Computed values

| Compound | Space group | Case | Functional | Volume [Å³ per atom] |
|---|---|---|---|---|
| CaPbTi2O6 | Pmm2 | - | PBEsol | 12.6 |
| In9Ga3Se6TeS5 | P31m | (0001) in-plane biaxial strain of -3% | PBE+D3(BJ) | 26.5 |